At the r2SCAN+U level, rhombohedral Ni2Fe3Sb(PO4)6 (space group R3, No. 146) shows a ⟨q_Bader⟩(Ni) of 1.46 e, a ⟨q_Bader⟩(Fe) of 2.07 e, a ⟨q_Bader⟩(Sb) of 3.25 e, a ⟨q_Bader⟩(P) of 3.90 e and a ⟨q_Bader⟩(O) of -1.49 e.